Calculated properties

LaAg2Zn2, (100) film, approximately 8 Å thick, indexed in the ordered unit cell, with Cu on the outermost Ag sites by HISS (remark: doubtful) → density of states within about 0.2 eV of the Fermi energy 0.425 states/eV per atom
Mg3PdAu in Cmcm, (001) surface, 9.4 Å film by r²SCAN+rVV10 → density of states within about 0.2 eV of the Fermi energy 0.380 states/eV per atom
Mg2Cu3Ge in P63/mmc, point defect Li(Mg), 1 out of 12 by HSE06 → density of states within about 0.4 eV of the Fermi energy 0.170 states/eV per atom
PdNi3Se6 in R3, neutral point defect Pd(i), 30-atom host supercell, chemical potentials taken from the elemental phases by HSE06 (remark: doubtful: it includes the strain energy of another functional's geometry) → defect formation enthalpy ΔH_f -0.15 eV